First-principles data

PbSnMoO6 (P3, No. 143); hybrid DFT (HSE06); calculated direct band gap 2.59 eV
ordered CdTe0.5Se0.5 (Pna21, No. 33); hybrid DFT (HSE06); calculated direct band gap 1.56 eV